Crystal; Symmetry; Case; Method; ΔE relative to the rutile structure [meV atom⁻¹]
α-quartz SiO₂; -; -; PBEsol; -59.09
rutile SnO₂; P4₂/mnm, tetragonal; relaxed from the Pnnm structure; rigid-ion Morse (force field); 0.000